Calculations on mohite (Cu2SnS3) (-1.2% biaxial strain in the (001) plane) with DFT (r2SCAN) yield an energy relative to the unstrained structure of 2.757 meV/atom and a mean in-plane stress σ_∥ (positive = tensile) of -1.718 GPa.
Calculations on Sc2InN3 (space group #164) (-2% uniaxial strain along [0001]) with DFT (r2SCAN) yield an energy relative to the unstrained structure of 5.401 meV/atom and a uniaxial stress σ (positive in tension) of -7.286 GPa.
With PET-OMat-S (machine-learned potential), we obtain for BaSrHfSnO6 (space group #216) (-0.75% uniaxial strain along [110]) an energy relative to the unstrained structure of 0.548 meV/atom and a uniaxial stress σ (positive in tension) of -1.654 GPa.
With MACE-MPA-0 (machine-learned potential), we obtain for SnGeSi (space group #8) (-0.8% biaxial strain in the (001) plane) an energy relative to the unstrained structure of 0.939 meV/atom and a mean in-plane stress σ_∥ (positive = tensile) of -0.732 GPa.
Calculations on an ultrathin sheet of AlCl3 (+1% biaxial strain in its plane) with PET-OMat-S (machine-learned potential) yield an energy relative to the unstrained structure of 1.288 meV/atom and a mean normal membrane stress (tension positive) of 0.515 N/m.
Calculations on an ultrathin sheet of PbZnTe2 (+0.5% biaxial strain in its plane) with PET-MAD-S 1.6 (machine-learned potential) yield an energy relative to the unstrained structure of 0.422 meV/atom and a mean normal membrane stress (tension positive) of 0.327 N/m.
Calculations on CdZn3S2Se2 (space group #35) (+0.8% biaxial strain in the (100) plane) with Stillinger-Weber (force field) yield an energy relative to the unstrained structure of 1.113 meV/atom and a mean in-plane stress σ_∥ (positive = tensile) of 0.994 GPa.
With PBE+D3(BJ), we obtain for LaOBiS2 (space group #129) (+1.5% uniaxial strain along [110], other dimensions held) an energy relative to the unstrained structure of 2.497 meV/atom and a uniaxial stress σ (positive in tension) of 2.316 GPa.
With DFT-PBE, we obtain for ordered Sn0.25Ge0.625Si0.125 (space group #6) (+3% uniaxial strain along [100]) an energy relative to the unstrained structure of 6.376 meV/atom and a uniaxial stress σ (positive in tension) of 2.535 GPa.
With EAM (force field), we obtain for Mo2Ag2Cu (space group #107) (+4.5% shear strain between [100] and [001]) an energy relative to the unstrained structure of 6.290 meV/atom and a stress in shear of 2.710 GPa.
Calculations on AsF5 (space group #87) (-0.8% biaxial strain in the (001) plane) with DFT (LDA) yield an energy relative to the unstrained structure of 0.153 meV/atom and a mean in-plane stress σ_∥ (positive = tensile) of -0.282 GPa.
Calculations on ordered Ge0.8125Si0.1875 (space group #8) (-1% uniaxial strain along [010]) with GFN1-xTB (tight binding) yield an energy relative to the unstrained structure of 0.755 meV/atom and a uniaxial stress σ (positive in tension) of -1.013 GPa.
With DFT-PBE, we obtain for ordered In0.625Ga0.375N (space group #81) (+1% biaxial strain in the (001) plane, other dimensions held) an energy relative to the unstrained structure of 2.444 meV/atom and a mean in-plane stress σ_∥ (positive = tensile) of 2.829 GPa.
Calculations on ScTaO4 (space group Pnc2) (+0.8% uniaxial strain along [001]) with DFT-PBE yield an energy relative to the unstrained structure of 0.398 meV/atom and a uniaxial stress σ (positive in tension) of 1.330 GPa.
Calculations on In3Ga2Al2As7 (space group #160) (+1% biaxial strain in the (0001) plane) with DFT-PBEsol yield an energy relative to the unstrained structure of 1.969 meV/atom and a mean in-plane stress σ_∥ (positive = tensile) of 1.286 GPa.
With DFT-PBE, we obtain for Ga2ScN3 (space group #186) (+2.4% uniaxial strain along [11-20], other dimensions held) an energy relative to the unstrained structure of 5.870 meV/atom and a uniaxial stress σ (positive in tension) of 6.016 GPa.
With MACE-MPA-0 (machine-learned potential), we obtain for InGaPAs (space group R3m) (+1.5% biaxial strain in the (0001) plane, other dimensions held) an energy relative to the unstrained structure of 5.361 meV/atom and a mean in-plane stress σ_∥ (positive = tensile) of 2.190 GPa.
With MACE-MPA-0 (machine-learned potential), we obtain for Sr2ZrRuO6 (space group #127) (+2% uniaxial strain along [110]) an energy relative to the unstrained structure of 3.020 meV/atom and a uniaxial stress σ (positive in tension) of 3.547 GPa.
With PET-OMAD-S (machine-learned potential), we obtain for WGeSi (space group #107) (+1.5% biaxial strain in the (001) plane) an energy relative to the unstrained structure of 8.448 meV/atom and a mean in-plane stress σ_∥ (positive = tensile) of 6.219 GPa.
With AM05, we obtain for CuPt-ordered In0.5Ga0.5Sb (+2% uniaxial strain along [11-20], other dimensions held) (remark: doubtful: it includes the strain energy of another functional's geometry) an energy relative to the unstrained structure of 1.289 meV/atom.
Calculations on KAlRu2O6 (space group #44) (+1% biaxial strain in the (001) plane) with DFT-PBEsol yield an energy relative to the unstrained structure of 1.785 meV/atom and a mean in-plane stress σ_∥ (positive = tensile) of 2.849 GPa.
With Stillinger-Weber (force field), we obtain for CdHgSTe (space group #25) (-1% biaxial strain in the (001) plane) an energy relative to the unstrained structure of 1.063 meV/atom and a mean in-plane stress σ_∥ (positive = tensile) of -0.584 GPa.
Calculations on In2PAs (space group P-4m2) (+2% uniaxial strain along [001]) with GFN1-xTB (tight binding) yield an energy relative to the unstrained structure of 1.325 meV/atom and a uniaxial stress σ (positive in tension) of 0.780 GPa.
Calculations on ZrN (space group #194) (+0.8% biaxial strain in the (0001) plane) with PET-OMAD-S (machine-learned potential) yield an energy relative to the unstrained structure of 2.295 meV/atom and a mean in-plane stress σ_∥ (positive = tensile) of 3.913 GPa.
Calculations on TaVO5 (space group #11) (+2% biaxial strain in the (100) plane, other dimensions held) with DFT-PBE yield an energy relative to the unstrained structure of 13.39 meV/atom and a mean in-plane stress σ_∥ (positive = tensile) of 8.145 GPa.
Calculations on Nb2W2As3P5 (space group #8) (-1% uniaxial strain along [010]) with PET-OMat-S (machine-learned potential) yield an energy relative to the unstrained structure of 0.820 meV/atom and a uniaxial stress σ (positive in tension) of -1.674 GPa.
Calculations on rutile TiO2 (+1.5% biaxial strain in the (001) plane, other dimensions held) with Buckingham (force field) yield an energy relative to the unstrained structure of 7.461 meV/atom and a mean in-plane stress σ_∥ (positive = tensile) of 7.563 GPa.
Calculations on GaAl2PAs2 (space group P3m1) (+1% uniaxial strain along [0001]) with GFN1-xTB (tight binding) yield an energy relative to the unstrained structure of 0.716 meV/atom and a uniaxial stress σ (positive in tension) of 1.001 GPa.
Calculations on InAlS3 (space group #161) (+1% biaxial strain in the (0001) plane) with SevenNet-0 (machine-learned potential) yield an energy relative to the unstrained structure of 1.896 meV/atom and a mean in-plane stress σ_∥ (positive = tensile) of 1.528 GPa.
With DFT-PBEsol, we obtain for Lu2ScInN4 (space group #119) (-0.75% biaxial strain in the (110) plane) an energy relative to the unstrained structure of 2.049 meV/atom and a mean in-plane stress σ_∥ (positive = tensile) of -3.157 GPa.
Calculations on quartz-type BPO4 (+3% biaxial strain in the (0001) plane) with DFT-PBEsol yield an energy relative to the unstrained structure of 7.768 meV/atom and a mean in-plane stress σ_∥ (positive = tensile) of 4.600 GPa.
With MACE-MPA-0 (machine-learned potential), we obtain for Ag2TaNbO6 (space group #146) (-2% biaxial strain in the (0001) plane) an energy relative to the unstrained structure of 7.819 meV/atom and a mean in-plane stress σ_∥ (positive = tensile) of -5.145 GPa.